DFT results

When the 12 O atoms (those within 4 Å of the defect) at an O vacancy (charge 0; the missing O was bonded to 2 In and 1 Zn; nearest metals Zn at 1.7 Å, In at 1.8 Å, In at 2.2 Å, Zn at 2.7 Å and Zn at 3.1 Å) in InGaZnO4 (amorphous) is calculated with r2SCAN (remark: not checked against measurements; a learned potential made the glass), the average initial-state O 1s core-level binding energy shift relative to the same atoms in the defect-free structure is 0.06 eV.

We ran B3LYP-D4/C-PCM on the first intermediate in the aqueous cleavage of the Si-N bond of Si(NH2)3-NHSiH3 (a cluster model of silicon nitride) by HO2⁻ (keeping its O-O bond) (3 further explicit waters, etchant at 1 mol/L, associative path; at this point: adduct) and found that its Si–N distance to the leaving group is 1.757 Å, its d(Si–O) of the new bond is 1.938 Å and its ∠(new ligand–central atom–leaving group) is 84 deg.

When the reaction Si-H* + SiMe3(NMe2) → Si-SiMe3* + HNMe2 (SiMe3(NMe2) = (dimethylamino)trimethylsilane) on 2×1 reconstruction of Si(100) with one NH2 and one H coadsorbed on each dimer and NH2 at the same end of every dimer in a row (10 Pa gas pressure, 1.18 nm² cell) is calculated with transition-state theory on HSE06-D3(BJ)//r²SCAN+rVV10 (remark: r2SCAN+rVV10 missed its lab check on sticking probabilities; a higher saddle may lie on the way; the saddle covers only part of the step; with estimated vibrations), the common logarithm of the forward reaction rate coefficient (per second, from the adsorbed state) at 250 °C is -3.6.

We ran r2SCAN on the (111) CTB in cubic silicon carbide (SiC) (F-43m) (rotation twin, 3% tensile strain normal to the plane, including the work done against that constant stress) (remark: not checked against measurements) and found that its fault energy per unit area is -14.1 mJ/m².

When the gas-phase dissociation SiH3(hmds) → SiH2(hmds) + H (hmds: bis(trimethylsilyl)amido) is calculated with B2GP-PLYP-D3(BJ)//ωB97X-D3(BJ) (remark: not checked against measurements), the bond dissociation energy (BDE) at 0 K is 3.78 eV.

When aqueous-phase [WO(C6H4O2)(OH)2(H2O)] (distorted octahedral, singlet, ligand bound by 2 phenolic O; ligand, in any protonation state: catecholate) is calculated with B3LYP-D4/C-PCM with no outer waters, the maximum harmonic vibrational wavenumber is 3818 cm^-1.

We ran LDA on r²SCAN+rVV10 geometries on a co-substituted B/Sc pair on two Al sites at the 180° ferroelectric domain wall parallel to (21-30) in wurtzite AlN (IDB* structure, kink-kink separation 2.5 cells, kink-mediated wall motion using the existing kinks, charge q = 0, defect at (0.333, 0.667, 0) + (-0.333, 0.333, -0.5) in nonpolar-parent fractional coordinates, areal density 1/(82 Å²) on the wall) (remark: not checked against measurements) and found that its trapping energy of the defect at the domain wall, positive if attractive is 0.153 eV and its absolute difference in defect energy between the two domains is 0.088 eV.

When interstitial H in amorphous In-Ga-Zn oxide (In:Ga:Zn = 4:2:3) (168-atom sample no. 3) is calculated with DD-PBE0 (remark: a learned potential made the glass; the activation energy is too high, to judge by measurements; corrected for the glass's own relaxation), the effective long-range hopping barrier with the deepest site as energy zero, charge +1 is 1.46 eV.

When the gas-phase dissociative electron attachment e⁻ + ZnMe(OMe) → Zn(OMe)⁻ + CH3 is calculated with r²SCAN-D4//ωB97X-D3(BJ) (remark: not checked against measurements), the 0 K thermochemical threshold energy is 1.40 eV.

When a Ga atom (bonded to 5 O at 1.88 to 2.04 Å) (the lower in coupling of 2 such) in amorphous In-Ga-Zn-O (In:Ga:Zn = 1:2:1) (defect-free, melt-quenched sample 4) is calculated with HSE06 on r²SCAN geometries (remark: such values missed their lab check; a learned potential made the glass), the ⁷¹Ga quadrupolar coupling constant C_Q is -11.3 MHz.

When the recoil ejection of H from the surface of H/Cu(111) at a coverage of 6.1 atoms/nm² (2.816 eV primary knock-on atom H in the topmost position, 3 H–Cu bonds to the slab, directed along the normal toward vacuum, 0.66 nm² cell, 0 K, one simulation) is calculated with r²SCAN molecular dynamics, the local magnetic moment in the atomic spheres of the H at 2.39 fs is 0.00 μB, the local magnetic moment in the atomic spheres of the H at 5.28 fs is 0.00 μB, the local magnetic moment in the atomic spheres of the H at 9.55 fs is 0.28 μB and the local magnetic moment in the atomic spheres of the H at 14.9 fs is 0.34 μB.

When gaseous MoMe3 (name: trimethylmolybdenum) is calculated with binary-encounter-Bethe (BEB) theory on Hartree-Fock orbitals with an ωB97M-V threshold (remark: not checked against measurements; Hartree-Fock's electronic state may differ from DFT's), the maximum total electron-impact ionization cross section is 14.8 Å² and the electron energy at the ionization cross section maximum is 70 eV.

When an isolated neutral Na–Y atom pair (lowest-energy electronic solution found, interaction potential in units of the bare nucleus–nucleus Coulomb energy) is calculated with scalar-relativistic r²SCAN (remark: not checked against measurements), the Coulomb screening function at an internuclear distance of 0.2 Å is 0.265, the Coulomb screening function at an internuclear distance of 0.25 Å is 0.207, the Coulomb screening function at an internuclear distance of 0.3 Å is 0.162, the Coulomb screening function at an internuclear distance of 0.35 Å is 0.129, the Coulomb screening function at an internuclear distance of 0.4 Å is 0.105 and the Coulomb screening function at an internuclear distance of 0.45 Å is 0.0868.

We ran a collision-limit estimate on ωB97M(2)//PBE0-D3(BJ) with Lindemann falloff on the gas-phase reaction SiH3N(CH3)2 → SiH2N(CH3)2 + H (remark: not checked against measurements) and found that its log10 of the upper limit to the rate constant in s⁻¹ at 300 °C in 100 Pa of N2 is -17.4.

When the reaction H2(g) + Cl* → H* + HCl(g) (exchange with a surface group; the two bonds swap partners) at a surface Ge atom on chlorine-covered germanium (110) surface (1.36 nm² slab cell) is calculated with r²SCAN+rVV10 (remark: includes the strain of a crowded layer), the ZPE shift of the forward reaction barrier, from the adsorbed state is 0.05 eV, the difference in zero-point energy between the transition state and the separated reactants is 0.07 eV, the ΔZPE_ads before reaction is 0.02 eV and the ZPE contribution to the overall reaction energy, with reactants and products both at infinite separation is 0.07 eV.

When the reaction Mo(OH)Cl2* → MoCl2* + OH* on Mo/N-terminated β-Mo2N(001) is calculated with rev-vdW-DF2 (remark: this method missed its lab check), the activation barrier relative to the adsorbed reactant is 0.61 eV.